formula, system, method, remark, adsorption energy before reaction (negative if bound) [eV], reaction energy (from the separated reactants to the product) [eV], "reaction energy (from the separated reactants to the product, at the best site found) [eV]"
α-cristobalite SiO2(101) with 4.9 single silanols per nm², "etch step (*O)2SiF2 + CHF3(g) → (*O)SiF3 + *OCHF2 (CHF3 breaking the Si-O back bond; once the site has reacted with 1 HF), 1.63 nm² cell", rev-vdW-DF2//r2SCAN+rVV10, not checked against measurements, -0.24, 0.04, -0.09